We ran PET-OMAD-S (machine-learned potential) on 4H hexagonal Ag(0001) (film 16.9 angstroms in thickness) and found that its surface energy is 0.98 J/m². Experimentally, Ag (Fm-3m) has a mean surface energy of 1.1 J/m². We ran r2SCAN+rVV10 on the (001) surface of MoPt2 (space group Immm) (8.3 Å film) (remark: doubtful: it includes the strain energy of another functional's geometry) and found that its surface energy is 2.82 J/m². When Ti(11-20) (space group P6/mmm, no. 191) (film 11.3 angstroms in thickness) is calculated with MACE-MPA-0 (machine-learned potential), the surface energy is 1.84 J/m². As measured, Ti (P63/mmc) has a mean surface energy of 1.7 J/m². We ran rigid-ion Morse (force field) on gamma-LiAlO2(001) (film 4.7 angstroms in thickness) and found that its surface energy is 2.00 J/m². We ran DFT (PBEsol) on Al2 N1 P1(11-20) (space group R3m, no. 160) (film 3.4 angstroms in thickness) and found that its surface energy is 0.53 J/m². We ran PET-OMAD-S (machine-learned potential) on the (10-11) surface of rhombohedral Sb (space group R-3m) (10.8 Å film) and found that its surface energy is 0.33 J/m². When wurtzite CuH(10-10) (film 4.9 angstroms in thickness) is calculated with PET-OMAD-S (machine-learned potential), the surface energy is 0.48 J/m². We ran DFT (r2SCAN) on rock-salt LaAs(001) (film 6.1 angstroms in thickness) and found that its surface energy is 0.62 J/m². We ran PET-MAD-S 1.6 (machine-learned potential) on the (100) face of sellaite (MgF2) (film 4.6 angstroms in thickness) and found that its surface energy is 0.87 J/m². We ran PET-OMat-S+D3(BJ) (machine-learned potential) on the (11-20) surface of LiScS2 (space group R-3m) (7.4 Å film) and found that its surface energy is 1.14 J/m². When Bi1 Mn1(10-10) (space group P63/mmc, no. 194) (film 7.5 angstroms in thickness) is calculated with DFT (PBEsol) (remark: doubtful: it includes the strain energy of another functional's geometry), the surface energy is 0.86 J/m². When the (100) surface of TaVN (space group P4/nmm) (6.1 Å film) is calculated with DFT (PBE), the surface energy is 2.98 J/m².